- beta-SiC, yttrium on the carbon site (Y_C), charge +3, Y relaxed off the site, no free-carrier scattering, 1e20 defects/cm³: r²SCAN + T-matrix and Boltzmann transport (remark: this method missed its lab check on dopants that give free carriers; the defect's scattering is probably a little low; may not be converged in the phonon mesh) κ_L (300 K, boundary MFP 20 nm) 25.1 W m⁻¹ K⁻¹, κ_L (300 K, boundary MFP 100 nm) 46.7 W m⁻¹ K⁻¹, κ_L (300 K, boundary MFP 1000 nm) 67.0 W m⁻¹ K⁻¹